compound  symmetry  measured  functional  result
BiI3Sc2Se3  P21/m  -  r²SCAN+D4  volume 34 Å³/atom
LiTi4MnBi2  I4/mcm  -  r2SCAN meta-GGA  density 7.59 g/cm³; energy above competing phases 26 meV/atom; cohesive energy 3.81 eV/atom; states at Fermi level 0.52 per eV per atom
CaF6NaY  P3  -  r²SCAN+rVV10  density 4.11 g/cm³; energy above competing phases -10 meV/atom; cohesive energy 5.59 eV/atom
CrMnO4  I41md  Mn0.5Cr0.5O2 (alloy, orthorhombically distorted rutile, CaCl2 type, Pnnm): saturation moment per atom 0.107 μB  r2SCAN meta-GGA  largest atomic moment 2.53 μB; magnetisation 1.04 T; size of the spin polarisation at Fermi level 100 %
BaO2Pb  Cc  -  HSE06 hybrid DFT  calculated least direct gap 2.77 eV
BiKO7P2  P21/c  -  r2SCAN meta-GGA  volume 16 Å³/atom
Ga2HgTe4  I-42m  -  r²SCAN+rVV10  calculated excess of a free layer's least direct gap over its band gap 0.00 eV; depth of a free layer's highest filled level below the vacuum's 5.23 eV; step in the vacuum level across a free layer 0.00 eV; calculated excess of a free layer's band gap over the crystal's 0.34 eV; net moment of a free layer 0 μB per nm²
Rb2NdScSe4  R-3m  -  r²SCAN+rVV10  volume 30 Å³/atom